DFT results

r2SCAN run on FeRh₂Pt (Pmm2, orthorhombic) finished: DOS(EF) = 1.13 per eV per atom
r2SCAN+rVV10 run on C₁₆H₈Cl₂N₂O₂S₂ (P1̄, triclinic) finished: C24 = -3.0 GPa, C25 = -5.6 GPa, C26 = 0.3 GPa, C34 = -6.6 GPa, C35 = -7.4 GPa, C36 = 7.6 GPa
r2SCAN+rVV10 run on NaTlCd₂Br₆ (C2/c, monoclinic) finished: principal component of the electric field gradient at the cadmium site = 5.18 ×10²¹ V/m², asymmetry parameter of the electric field gradient at Cd = 0.87
r2SCAN+rVV10 run on YCuTe₂ (P3m1, trigonal) finished: energy offset between the first and second valence bands = 0.00 eV
r2SCAN+rVV10 run on C14H12ClNO2S (P-1) finished: electron effective mass = 2.90 m_0
r2SCAN run on HfNi4B4 (P42/nmc) finished: dNN(B–B) = 1.72 Å, shortest Ni–B distance = 2.05 Å, shortest Hf–Ni distance = 2.80 Å
HSE06 run on Rb₄LiAg₃F₁₂ (Im3̄m, cubic) finished: theoretical band gap = 1.08 eV
r2SCAN run on CaAg₂Al₃ (P6/mmm, hexagonal) finished: shear modulus = 54.3 GPa, E = 133 GPa, Poisson ratio (ν) = 0.23, calculated density = 4.86 g/cm³, B = 80.4 GPa, AU = 0.05